Computed values

At the PBE level, rhombohedral Sr2CaGa3Si3H3 (No. 146) shows a directional harmonic mean hole mass ⟨1/mh*⟩⁻¹ of 0.434 mₑ.